Task: estimate the r²SCAN ΔSCF on r²SCAN+rVV10 geometries result for a surface Ti atom (bonded to 4 O, and to 2 F of the adsorbate; 1.2 Å below the adsorbate-free surface's top heavy atom; Ti-O 1.82 to 2.00 Å, Ti-adsorbate F 1.87 to 2.13 Å) beside reacted MoF6 (split into F4MoO (with O from the slab, on O and Ti) and 2 × F (on Ti)) on bare rutile TiO2(110) (coverage 0.87 per nm²) (remark: its lab check passed, but had no case like this; its calibration, in a metal, may not carry over; other products may be lower; less sure, as electrons probably drifted into a level that the hole pulls down; less sure for a transition metal in a compound).
Answer: Ti 2p3/2 core-level binding energy (CLBE, from the surface's pre-adsorption vacuum level, aligned to one measured peak) 464.24 eV